Within r2SCAN+rVV10, TiZrTe3 (Cmc21) is found to have an electrons per atom (filled shells, Te 5p) of 4.4 and a band centre from the Fermi level (filled shells, Te 5p) of -3.11 eV.

Within r2SCAN, SnTi3Hf3 (P63/m) is found to have an electrons per atom (filled shells, Hf 5d) of 3.1, a band centre from the Fermi level (filled shells, Hf 5d) of -1.53 eV, an electrons per atom (filled shells, Ti 3d) of 2.9, a band centre from the Fermi level (filled shells, Ti 3d) of -1.11 eV, an electrons per atom (filled shells, Sn 5s) of 1.3 and a band centre from the Fermi level (filled shells, Sn 5s) of -8.32 eV.

Within r2SCAN, Au2Pd5V (Pbam) is found to have an electrons per atom (filled shells, V 3d) of 3.6, a band centre from the Fermi level (filled shells, V 3d) of -1.80 eV, an electrons per atom (filled shells, Pd 4d) of 9.4, a band centre from the Fermi level (filled shells, Pd 4d) of -2.53 eV, an electrons per atom (filled shells, Au 5d) of 9.7 and a band centre from the Fermi level (filled shells, Au 5d) of -4.50 eV.

Within r2SCAN, GaIn2Zn (R3m) is found to have an electrons per atom (filled shells, Zn 3d) of 9.9, a band centre from the Fermi level (filled shells, Zn 3d) of -7.79 eV, an electrons per atom (filled shells, In 5s) of 1.3, a band centre from the Fermi level (filled shells, In 5s) of -4.80 eV, an electrons per atom (filled shells, In 5p) of 1.8 and a band centre from the Fermi level (filled shells, In 5p) of -3.63 eV.